(10-11)-oriented TaCo6Si6 surface in P6/mmm, No. 191, slab thickness = 3.6 Å; r2SCAN+rVV10; E_surf 2.44 J/m²
ScBi3O6 in P2_1/c, No. 14; HSE06; calculated widest band gap in the vicinity of the Fermi level 3.357 eV; calculated energy separation between the highest filled and lowest empty states 3.357 eV
TaRhCuGa in F-43m, No. 216, neutral gallium antisite on the copper site (Ga_Cu), periodic cell with 32 atoms; r2SCAN (remark: doubtful); net spin magnetization integrated over the cell 0.444 Bohr magnetons; largest local spin magnetic moment μ_spin 0.062 Bohr magnetons
(11-20)-oriented Au2SnSb surface in R3m, No. 160, slab thickness = 4.1 Å; HSE06; density of electronic states g(E) within roughly 0.2 eV on either side of the Fermi level 0.344 states/eV per atom
(10-10)-oriented WCo5 surface in P-62m, No. 189, slab thickness = 11.3 Å; r2SCAN (remark: doubtful); work function Φ 4.55 eV
Mo2S2SeTe in Cm, No. 8, two-dimensional structure, number of layers: 1; rev-vdW-DF2 (remark: doubtful); hole effective mass (harmonic mean over directions) 0.729 mₑ
La2PTe in R3m; PBEsol; ΔEf -1.61 eV per atom
Y5Te in P4/mmm, P substituting for Te, 1 in 4; PET-OMAD-S (machine-learned potential); energy of substitution 0.17 eV
LuSBr in Pmmn, Cl substituting for S, 1 in 8; rVV10; energy of substitution 1.00 eV
V2Se5 in Pmmn; rev-vdW-DF2; average volume per atom 28.5 Å³/atom
(100)-oriented NiSeO3 surface in Pnma, No. 62, slab thickness = 11.7 Å; r2SCAN+rVV10 (remark: not the ground state); magnetic moment 0.40 Bohr magnetons per atom
(001)-oriented Ag2Al surface in C2/c, No. 15, slab thickness = 4.6 Å; r2SCAN; E_surf 0.86 J/m²
Rh5PtAl6 in C2/m, No. 12; HSE06; density of electronic states g(E) within roughly 0.4 eV on either side of the Fermi level 0.225 states/eV per atom
monoclinic LaVO4; PBEsol; ΔEf -3.07 eV per atom
La2YPt2 in P4/mbm, No. 127, neutral yttrium antisite on the platinum site (Y_Pt), periodic cell with 30 atoms; PBEsol; density of electronic states g(E) within roughly 0.4 eV on either side of the Fermi level 1.001 states/eV per atom
Ag2MnSnS4 in I-42m, No. 121; PBEsol (remark: doubtful: the moment doesn't fit the electron count, so bands are partly filled on this k-mesh); density of electronic states g(E) within roughly 0.4 eV on either side of the Fermi level 0.152 states/eV per atom; spin polarisation of the electronic states near the Fermi level 47.38 %; largest local spin magnetic moment μ_spin 4.035 Bohr magnetons